First-principles data

rhombohedral cadmium metastannate, (0001) face, film thickness 20.0 Å by DFT-PBEsol => electron affinity 5.08 eV
InBP2 [R3m], (11-20) surface, 7.2 Å film by PBE+D3(BJ) => electron affinity 4.41 eV
rhombohedral Sn₂CGe [R3m], (112̄0) face, film thickness 7.9 Å by DFT-PBEsol => electron affinity 4.01 eV
AlN (aluminium nitride), (112̄0) face, film thickness 9.4 Å by PBE0@PBE => electron affinity 2.23 eV; vs measured: AlN (wurtzite, P63mc): electron affinity 1.9 eV (298 K)
orthorhombic Ge₂N₂O [Cmc2₁], (010) face, film thickness 11.6 Å by DFT (LDA) => electron affinity 5.04 eV
cubic PdCs₂F₆ [Fm3̄m], (110) face, film thickness 12.6 Å by DFT-PBEsol => electron affinity 5.10 eV
AlCl₃ (aluminium trichloride), neutral V_Cl center in a sheet, 32 atoms per supercell by DFT (r2SCAN) => electron affinity 3.38 eV
trigonal ZnHg₂S₂Se [P3m1], (112̄0) face, film thickness 6.2 Å by DFT (LDA) => electron affinity 4.84 eV